{"formula": "CdZnSnGeO6", "sg": "R3", "xc": "SevenNet-0 (machine-learned potential)", "stiffness matrix element C44 [GPa]": 22.91, "highest phonon frequency at q = 0 for the cell used in the calculation [cm⁻¹]": 610.3, "Poisson's ratio (Voigt–Reuss–Hill average)": 0.312, "longitudinal sound speed in the polycrystalline material [km/s]": 4.806, "transverse wave speed cT in a polycrystalline solid [km/s]": 2.514, "θD from the mean sound velocity [K]": 358.5}
{"formula": "Ga2AlAs3", "sg": "P3m1", "xc": "hybrid DFT (HSE06)", "calculated Eg^dir [eV]": 1.355}